DFT results

[LAK on r²SCAN geometries] amorphous In-Ga oxide (In:Ga = 3:1), O atom (bonded to 3 In and 1 Ga; 3.63 Å from the defect) at interstitial H (charge +1; as a hydroxyl; nearest metals In at 2.7 Å, In at 2.8 Å, In at 2.8 Å, In at 3.0 Å and In at 3.0 Å) (remark: such values missed their lab check; a learned potential made the glass; includes a lasting rearrangement of the glass): ¹⁷O C_Q = 1.57 MHz
[PBEsol on HSE06 geometries] beta-Si3N4, Si-O pair (Si_N–O_i), charge 0, spin 1/2, on the N site with 3 Si at a mean 1.74 Å, about C1 symmetry, nucleus: Si with 1 O at 1.65 Å and 3 N at 1.70 to 1.81 Å, 2.64 Å from the atom with the most spin (remark: this charge is never the stable one; the isotropic part lacks core polarization): A_iso(²⁹Si) = 0.18 MHz, ²⁹Si anisotropic hyperfine parameter b (with A∥ = a + 2b) = -3.06 MHz
[ωB97M-V//PBE0-D3(BJ)] the gas-phase reaction [Hf(OiPr)4]2 → 2 Hf(OiPr)4 (remark: not checked against measurements): dissociation enthalpy ΔH at 298 K = 176.0 kJ mol⁻¹, Gibbs energy change on reaction at 298 K and 1 bar = 83 kJ mol⁻¹, Gibbs energy change on reaction at 500 K and 1 bar = 21 kJ mol⁻¹, Gibbs energy change on reaction at 700 K and 1 bar = -39 kJ mol⁻¹
[r²SCAN-D4//ωB97X-D3(BJ)] reactant complex of the gas-phase reaction Al(CH3CH(CH3)O)(CH3)2 + cyclo[NHSiH2NHSiH2] → Al(cyclo[NSiH2NHSiH2])(CH3CH(CH3)O)(CH3) + CH4, singlet; second reactant: a molecular model of a silazane ring of two Si; surface modeled: silicon nitride (remark: not checked against measurements; a structure keeps a stray imaginary mode): 298 K enthalpy referenced to the isolated reactants = -93.6 kJ mol⁻¹
[r2SCAN meta-GGA] O-deficient site (V_O) with added S close to the a-SiO2/a-InGaZnO4 interface, in the amorphous InGaZnO4, 0.8 Å away from interface 1 (remark: one site in one model; a lower structure may be missing; includes a wider rearrangement of the stack; an unsure charge correction; not checked against measurements): binding energy of S relative to a free S atom (positive if bound), Fermi level at the VBM of amorphous InGaZnO4 = 3.99 eV, S binding energy with EF at midgap of a-InGaZnO4 (free-atom reference, positive = bound) = 2.48 eV
[a collision-limit estimate on ωB97M-V//PBE0-D3(BJ)] gas-phase reaction Ru(tfac)2 → Ru(tfac) + tfac, tfac: trifluoroacetylacetonato (remark: not checked against measurements; a ground state's spin is unsure): upper-limit estimate of log10(k∞ / s⁻¹) at T = 200 °C = -26.6, upper-limit estimate of log10(k∞ / s⁻¹) at T = 300 °C = -18.2, upper-limit estimate of log10(k∞ / s⁻¹) at T = 400 °C = -12.3
[r²SCAN+rVV10] otherwise H-terminated Si(001)-2×1, band of the symmetric Si-H stretch of SiH3 bonded to Ge (2 modes per cell) at the reacting site after the step Si2H6(g) → SiH3* + SiH3* (at neighbouring atoms of two dimers in one row (bare Ge and bare Ge)), cell covering 2.4 square nanometres (remark: the product may have lower forms): d_avg of the bonds involved in the stretching mode = 1.485 Å, bond-projected interatomic force constant in Cartesian coordinates = 16.7 eV/Å²
[CCSD(T)//ωB97X-D3(BJ)] gas-phase dissociative ionization e⁻ + BMe2I → BMeI + CH3⁺ + 2 e⁻ (remark: not checked against measurements): thermodynamic threshold energy at 0 K = 14.20 eV
[r2SCAN meta-GGA] Pb at the Σ9 (221)[1-10] symmetric tilt grain boundary in fcc Cu, substituting for Cu 2.2 Å from the boundary plane, one solute atom per 0.77 nm² (remark: this method missed its lab check): solute binding energy relative to a substitutional site in bulk Cu, negative if bound = -0.29 eV
[scalar-relativistic Hartree-Fock] isolated neutral Nb–Ir diatomic system, head-on impact, CM-frame energies, lowest electronic state obtained (remark: not checked against measurements; lacks spin-orbit coupling, which matters here): distance of closest approach at 3 eV = 1.835 Å, distance of closest approach at 10 eV = 1.614 Å, distance of closest approach at 30 eV = 1.410 Å, distance of closest approach at 100 eV = 1.172 Å
[ωB97M-V/SMD//B3LYP-D4] the aqueous cleavage of the Si-N bond of SiF3-NHSiH3 (a cluster model of silicon nitride) by H2SO4, 3 further explicit waters, etchant at 1 mol/L, its parts already together, associative path (remark: this method missed its lab check; rough, as its top isn't a saddle; ωB97M-V's Si-N barriers are far below those from measured etch rates): maximum Gibbs energy rise from the reactants or any on- or off-path minimum to a later transition state at 25 °C = 46.9 kJ mol⁻¹, decadic logarithm of the Eyring–Polanyi rate per bond in s⁻¹ at 25 °C with the pre-formed etchant complex at 1 mol dm⁻³ = 4.6
[r²SCAN+rVV10] amorphous SiO2 with 4.1 OH per nm², inhibitor layer of CF3COOH (bound by CF3COOH + OH* → C2O2F3* + H2O), 1.45 nm² cell (remark: this method missed its lab check on layers' densities and losses; one patch of a glass that a learned potential made; the slab has a lower form): incremental reaction energy per molecule from 0 to 0.7 molecules per nm² = -0.07 eV, incremental reaction energy per molecule from 0.7 to 1.4 molecules per nm² = 0.23 eV, incremental reaction energy per molecule from 1.4 to 2.1 molecules per nm² = 0.10 eV, incremental reaction energy per molecule from 2.1 to 2.8 molecules per nm² = 0.03 eV, incremental reaction energy per molecule from 2.8 to 3.4 molecules per nm² = 0.25 eV, incremental reaction energy per molecule from 3.4 to 4.1 molecules per nm² = 0.79 eV
[r2SCAN meta-GGA] P42/nmc tetragonal Hf0.5Zr0.5O2, Ga on 12.5% of cation sites, compensating O vacancies on 3.12% of O sites, in-plane cell vectors of the polar phase's (111) plane scaled by -2% biaxial strain, own orientation of lowest energy, one special quasi-random Hf14Zr14Ga4O62 cell (remark: not checked against measurements; the tetragonal cell is distorted, and is tetragonal only on average): average ion-clamped dielectric constant ε∞ = 4.76
[DFT-LDA] cation–anion co-doped tetragonal Hf0.5Zr0.5O2 (P42/nmc) with V on 6.25% of cation sites and N on 3.12% of anion sites, 0 GPa, Hf15Zr15V2O62N2 quasirandom supercell, single configuration (remark: not checked against measurements): calculated band-gap energy (counting any defect levels) = 2.58 eV
[transition-state theory on r²SCAN+rVV10] pristine W(110), reaction [CH3S]* + MoCl5 → Cl* + [CH3S]MoCl4 at a full inhibitor layer of methanethiol (bound by MeSH → CH3S* + ½ H2; 8.1 per nm²), less one molecule per cell,, at a gas pressure of 10 Pa, in a 1.48 nm² simulation cell (remark: not checked against measurements; each molecule is taken to wait as the bound ion; from a constrained structure, not a true saddle; the adsorbed precursor is ionized, so this holds only at about one per cell; the products lie above the transition state; the reference layer relaxed to a lower form; with estimated vibrations): Arrhenius parameter Ea for the rate constant from the adsorbed state at 400 °C = 1.43 eV, log10 of the pre-exponential factor for the reaction from the adsorbed state in s⁻¹ at 400 °C = 11.4, lg(k/s⁻¹) for the reaction starting from the adsorbed state, 400 °C = 0.7
[binary-encounter-Bethe (BEB) theory on Hartree-Fock orbitals with an ωB97M-V threshold] gaseous TeHEt, name: ethylhydridotellurium (remark: not checked against measurements): total electron impact ionisation cross-section at 10 eV = 0.623 Å², total electron impact ionisation cross-section at 12 eV = 1.46 Å², total electron impact ionisation cross-section at 15 eV = 2.95 Å², total electron impact ionisation cross-section at 20 eV = 5.54 Å², total electron impact ionisation cross-section at 30 eV = 8.88 Å², total electron impact ionisation cross-section at 50 eV = 11.1 Å²
[ωB97M-V/C-PCM//B3LYP-D4] the aqueous cleavage of the Si-O bond of Si(OSiH3)2(SiH3)-OSiH3 (a cluster model of silicon's native oxide) by F⁻, 3 further explicit waters, etchant at 1 mol/L, associative path (remark: this method missed its lab check; the change with temperature is unreliable): log10 k (Eyring, per bond, k in s⁻¹, 80 °C, 1 M etchant) = 1.0
[PBE0-D3(BJ)//ωB97X-D3(BJ)] electron-induced loss of a singly charged oxygen cation from gas-phase TiOCl leaving neutral TiCl and 2 free electrons (remark: not checked against measurements): thermodynamic threshold energy at 0 K = 20.57 eV
[RPBE on r²SCAN+rVV10 geometries] one Sb atom on free-standing monolayer 1H-MoS2 with two neighbouring S vacancies in the upper face (remark: the same calculation in r2SCAN+rVV10 missed its lab check): binding energy at the most stable site, relative to the free atom (positive = bound) = 2.38 eV, saddle-point energy for permeation relative to the free atom = 3.68 eV, energy at the most stable site relative to an adatom on the pristine sheet = -2.58 eV, energy at the through-sheet saddle point with respect to an adatom on the defect-free sheet = 3.48 eV
[ωB97M-V//ωB97X-D3(BJ)] gas-phase dissociation GaMe2(SH)⁻ → GaMe(SH)⁻ + CH3 (remark: not checked against measurements): reaction energy for dissociation at 0 K = 1.68 eV
[B2GP-PLYP-D3(BJ)//ωB97X-D3(BJ)] gas-phase dissociative electron attachment e⁻ + SbH2(SiMe3) → SbH2 + SiMe3⁻ (remark: not checked against measurements): thermodynamic threshold energy at 0 K = 1.84 eV
[r²SCAN on r²SCAN+rVV10 geometries] clean m-HfO2(-111), Cl atom (bonded to Si; Cl-Si 2.11 Å) of intact adsorbed SiCl4, adsorbed at a surface density of 0.76 × 10¹⁴ per cm² (remark: at best metastable, as a reacted form is lower): ground-state q_Bader(Cl) = -0.74 e, Cl Bader charge (core-hole state, incl. hole charge) = 0.01 e, adsorbate's uptake of Bader electrons in response to core ionisation (overstates the charge transfer) = 0.14
[r2SCAN meta-GGA] amorphous In-Ga oxide (In:Ga = 1:5), Ga atom (bonded to 4 O; 3.77 Å from the defect) at an O vacancy (charge +2; the missing O was bonded to 3 Ga; nearest metals Ga at 2.0 Å, Ga at 2.1 Å, Ga at 2.5 Å, In at 3.0 Å and Ga at 3.3 Å) (remark: such values missed their lab check; a learned potential made the glass): ⁷¹Ga QCC (C_Q) = -21.5 MHz, η (EFG) = 0.59
[transition-state theory with Eckart tunneling on PBE0-D3(BJ)//ωB97X-D3(BJ)] gas-phase oxidative-addition pathway from Rh(CH2CHCH2)(CO)2 + H2O to RhH(CH2CHCH2)(OH)(CO)2 (remark: the same calculation in ωB97M-V missed its lab check on rates; may be far slower at low pressure): log10 rate constant (cm3 molecule-1 s-1, 100 °C, high-P limit) = -38.1, log10 rate constant (cm3 molecule-1 s-1, 200 °C, high-P limit) = -32.9, log10 rate constant (cm3 molecule-1 s-1, 300 °C, high-P limit) = -29.5, log10 rate constant (cm3 molecule-1 s-1, 400 °C, high-P limit) = -27.0
[r²SCAN+rVV10] w-Al0.500Mg0.250Ti0.250N with a 180° domain wall on (11-20), armchair IDB, one randomly generated alloy supercell, N = 240 sites: lattice parameter a of a single domain = 3.230 Å, lattice parameter c of a single domain = 4.997 Å
[optB88-vdW//rev-vdW-DF2] CH3CCHC(CH3)O on the Al-terminated (001) surface of θ-phase CuAl2 (remark: the same calculation in rev-vdW-DF2 missed its lab check): formation energy referenced to gas-phase CH4, H2O and H2 = 3.18 eV
[DFT (PBEsol)] P42/nmc tetragonal Hf0.5Zr0.5O2, Be on 6.25% of cation sites, compensating O vacancies on 3.12% of O sites, 0 GPa, Hf15Zr15Be2O62 quasirandom supercell, single configuration (remark: not checked against measurements): average ion-clamped dielectric constant ε∞ = 5.18
[r2SCAN meta-GGA] RhAl in Pm-3m, free-standing 0.44 nm diameter [111] nanowire, 6 atoms per repeat, as Al3Rh3 (remark: not checked against measurements; magnetic here, unlike the bulk, perhaps spuriously): excess energy with respect to bulk at 0 K = 1.882 eV atom⁻¹, (E − E_bulk)/A at 0 K (A the nominal surface area) = 2.53 J/m²
[transition-state theory on HSE06-D3(BJ)//r²SCAN+rVV10] wurtzite CoO(0001) with 5.7 bridging OH per nm² (a model of cobalt's native oxide), reaction OH* + Hacac → acac* + H2O (Hacac = acetylacetone (enol)), 1.40 nm² cell, gas at 10 Pa (remark: r2SCAN+rVV10 missed its lab check on sticking probabilities): log10(net TOF / s⁻¹) at 150 °C, without competing reactions = 4.4, log10(net TOF / s⁻¹) at 250 °C, without competing reactions = 3.9, log10(net TOF / s⁻¹) at 350 °C, without competing reactions = 3.3, log10(net TOF / s⁻¹) at 450 °C, without competing reactions = 2.8
[detailed balance with unit sticking on r²SCAN+rVV10//rev-vdW-DF2] MeCpH adsorbed on Ru(0001), MeCpH: 1-methylcyclopentadiene (remark: the same calculation in rev-vdW-DF2 missed its lab check on binding energies): lg(k_des/s⁻¹) at T = 200 °C = -11.0, lg(k_des/s⁻¹) at T = 300 °C = -5.8, lg(k_des/s⁻¹) at T = 400 °C = -2.3
[rev-vdW-DF2] the reaction CNH2* → CNH* + H* on Mo(321) (remark: not checked against measurements): ΔE of reaction with adsorbates at infinite separation = -0.71 eV
[optB88-vdW//rev-vdW-DF2] reaction Mo(N(CH3)2)4* + H* → Mo(N(CH3)2)3* + HN(CH3)2* on Si-terminated tetragonal MoSi2(112) (remark: the same calculation in rev-vdW-DF2 missed its lab check; the path may rise further; only an estimate, as no saddle converged): Ea relative to separately adsorbed reactants = 0.80 eV